Simulation summary

When ReTe2 in P-3m1 is calculated with MACE-MPA-0 (machine-learned potential) (remark: doubtful: it includes the strain energy of another functional's geometry), the energy relative to the trigonal prismatic (2H) structure is 60.71 meV/atom. We ran r2SCAN on cubic TaS2 in Pa-3 (remark: doubtful: it includes the strain energy of another functional's geometry) and found that its energy relative to the trigonal prismatic (2H) structure is 422.2 meV/atom.